Simulation summary

Within DFT-PBEsol, a substitutional vanadium impurity at the indium site (6-fold site) in trigonal Pd2In3 (space group P-3m1) (1 in 18) (remark: doubtful) is found to have a substitution energy of 1.73 eV.
Within DFT-PBEsol, the point defect Pb_In (site 2 of 2) in orthorhombic CdIn2Se4 (cadmium indium selenide) (space group Fmm2) (1 in 8) (remark: doubtful: it relaxed to a cell whose proportions differ from the given one's by over 8%) is found to have a substitution energy of 1.21 eV.